DFT results

At the LDA on r2SCAN+rVV10 geometries level, a shorted capacitor of polar (Pca21) Hf0.5Zr0.5O2 (001) between Ti-ended TiN(111) electrodes (8 cation planes thick, ordered alloy, rock-salt TiN strained to fit the film, abrupt single-domain model, polarization counted from cubic fluorite, with 1/2 O removed for each outermost cation at its top interface, polarized toward the top interface) (remark: not checked against measurements; the film became distorted at an interface; the reference film became distorted at an interface) shows a shift of the top interface's electron barrier from the stoichiometric interface's of 0.03 eV.